formula & case & functional & remark & result \\
\hline
boron–tungsten neutral-atom pair in isolation & lowest state identified, spin-unrestricted SCF & scalar-relativistic Hartree-Fock & unlike r2SCAN's & net number of unpaired electrons at 0.6 Å 3; net number of unpaired electrons at 0.7 Å 3; net number of unpaired electrons at 1.3 Å 3; net number of unpaired electrons at 1.4 Å 3; net number of unpaired electrons at 1.5 Å 3; net number of unpaired electrons at 1.8 Å 5 \\
phosphorus–bismuth neutral-atom pair in isolation & lowest state identified, spin-unrestricted SCF & scalar-relativistic ωB97M-V & unlike r2SCAN's & net number of unpaired electrons at 0.6 Å 0.00 \\
bromine–krypton neutral-atom pair in isolation & lowest state identified, spin-unrestricted SCF & scalar-relativistic r²SCAN & - & net number of unpaired electrons at 0.7 Å 1; net number of unpaired electrons at 0.8 Å 1; net number of unpaired electrons at 0.9 Å 1; net number of unpaired electrons at 1 Å 1; net number of unpaired electrons at 1.1 Å 1; net number of unpaired electrons at 1.2 Å 1 \\
calcium–vanadium neutral-atom pair in isolation & lowest state identified, spin-unrestricted SCF & scalar-relativistic r²SCAN & - & net number of unpaired electrons at 1.8 Å 5 \\
aluminum–yttrium neutral-atom pair in isolation & lowest state identified, spin-unrestricted SCF & scalar-relativistic r²SCAN & spin-contaminated, so the true ground state's may differ & net number of unpaired electrons at 2.4 Å 2 \\
a free neutral Li atom & lowest spin-unrestricted state found & scalar-relativistic r²SCAN & - & net number of unpaired spins 1; highest occupied orbital energy -3.26 eV \\
an isolated pair of neutral He and Sc atoms & lowest electronic state found, spin-unrestricted & scalar-relativistic r²SCAN & - & net number of unpaired electrons at 0.6 Å 3; net number of unpaired electrons at 0.7 Å 3; net number of unpaired electrons at 0.8 Å 1; net number of unpaired electrons at 0.9 Å 1; net number of unpaired electrons at 1 Å 1; net number of unpaired electrons at 1.1 Å 1 \\
hydrogen–potassium neutral-atom pair in isolation & lowest state identified, spin-unrestricted SCF & scalar-relativistic r²SCAN & - & net number of unpaired electrons at 0.7 Å 2; net number of unpaired electrons at 0.8 Å 2; net number of unpaired electrons at 1 Å 0.00; net number of unpaired electrons at 1.1 Å 0.00; net number of unpaired electrons at 1.2 Å 0.00; net number of unpaired electrons at 1.3 Å 0.00 \\
manganese–yttrium neutral-atom pair in isolation & lowest state identified, spin-unrestricted SCF & scalar-relativistic r²SCAN & - & net number of unpaired electrons at 1.4 Å 0.00; net number of unpaired electrons at 1.5 Å 2; net number of unpaired electrons at 1.6 Å 2 \\
antimony–cesium neutral-atom pair in isolation & lowest state identified, spin-unrestricted SCF & scalar-relativistic ωB97M-V & unlike r2SCAN's & net number of unpaired electrons at 0.6 Å 2; net number of unpaired electrons at 0.9 Å 2; net number of unpaired electrons at 2.6 Å 0.00 \\
cadmium–iridium neutral-atom pair in isolation & lowest state identified, spin-unrestricted SCF & scalar-relativistic ωB97M-V & unlike r2SCAN's & net number of unpaired electrons at 0.45 Å 3; net number of unpaired electrons at 2.2 Å 1 \\
an isolated pair of neutral Mg and Cl atoms & lowest electronic state found, spin-unrestricted & scalar-relativistic r²SCAN & - & net number of unpaired electrons at 0.9 Å 1; net number of unpaired electrons at 1 Å 1; net number of unpaired electrons at 1.1 Å 1; net number of unpaired electrons at 1.2 Å 1; net number of unpaired electrons at 1.3 Å 1; net number of unpaired electrons at 1.4 Å 1 \\
potassium–iron neutral-atom pair in isolation & lowest state identified, spin-unrestricted SCF & scalar-relativistic ωB97M-V & unlike r2SCAN's & net number of unpaired electrons at 1.6 Å 3 \\
titanium–tellurium neutral-atom pair in isolation & lowest state identified, spin-unrestricted SCF & scalar-relativistic r²SCAN & - & net number of unpaired electrons at 2.2 Å 2 \\
zirconium–ruthenium neutral-atom pair in isolation & lowest state identified, spin-unrestricted SCF & scalar-relativistic CCSD(T) & unlike r2SCAN's & net number of unpaired electrons at 0.5 Å 0.00; net number of unpaired electrons at 0.7 Å 0.00 \\
silicon–technetium neutral-atom pair in isolation & lowest state identified, spin-unrestricted SCF & scalar-relativistic r²SCAN & - & net number of unpaired electrons at 0.2 Å 3; net number of unpaired electrons at 0.25 Å 3; net number of unpaired electrons at 0.3 Å 3; net number of unpaired electrons at 0.35 Å 3; net number of unpaired electrons at 0.4 Å 1; net number of unpaired electrons at 0.45 Å 1 \\